Simulation summary

[r2SCAN] Pd9CuBi2 in P4/mmm, no. 123: unscreened Drude ħω_p = 2.68 eV, plasmonic figure of merit −ε′/ε″ at 633 nm = 0.28, fraction of incident sunlight absorbed by an opaque specimen = 34 %, VLT (10 nm film) = 16 %, width of the energy range where the principal components of Re ε differ in sign = 0.00 eV, absorptive part ε_2 of the interband dielectric function averaged from 800 to 2500 nm = 57
[r2SCAN] Sr2Pd3CuSn4 in P-4m2, no. 115: unscreened Drude ħω_p = 4.88 eV, lowest unscreened intraband plasma energy over electric-field directions = 3.44 eV, first (lowest) plasmon energy = 11.94 eV, plasmonic figure of merit −ε′/ε″ at 633 nm = 1.1, fraction of incident sunlight absorbed by an opaque specimen = 34 %, VLT (10 nm film) = 45 %
[r2SCAN] ScHfFeIr in F-43m, no. 216: unscreened Drude ħω_p = 3.71 eV, first (lowest) plasmon energy = 13.32 eV, fraction of incident sunlight absorbed by an opaque specimen = 47 %, VLT (10 nm film) = 24 %, absorptive part ε_2 of the interband dielectric function averaged from 800 to 2500 nm = 31
[r2SCAN] Pd3InSn2 in P21/m: unscreened Drude ħω_p = 5.71 eV, lowest unscreened intraband plasma energy over electric-field directions = 3.27 eV, first (lowest) plasmon energy = 13.08 eV, plasmonic figure of merit −ε′/ε″ at 633 nm = 0.33, fraction of incident sunlight absorbed by an opaque specimen = 34 %, VLT (10 nm film) = 29 %